Simulation summary

SevenNet-0+D3(BJ) (machine-learned potential) run on β-MgCl₂ (space group P-3m1) finished: C44 = 4.54 GPa, νH = 0.249
PET-OMAD-S (machine-learned potential) run on LiBS₂ (space group I-42d) finished: C44 = 53.66 GPa, νH = 0.255, polycrystalline longitudinal sound velocity = 7.276 km/s, speed of sound (shear waves, polycrystal) = 4.172 km/s, Debye temperature from elastic constants = 566.0 K